When Sr6RhGa2 (P-62m) is calculated with r²SCAN, the density of states within about 0.2 eV of the Fermi level is 0.572 states/eV per atom.